According to MACE-MPA-0 (machine-learned potential), BaCaY4O8 (F-43m) (remark: without LO-TO splitting) has a highest Γ-point phonon frequency of 540 cm⁻¹.